Calculated properties

With optB86b-vdW, we obtain for SiGeC3 (Cm) (remark: doubtful: it includes the strain energy of another functional's geometry) an energy of mixing from Si2C3 and Ge2C3 in the Cm structure of -1.239 meV/atom.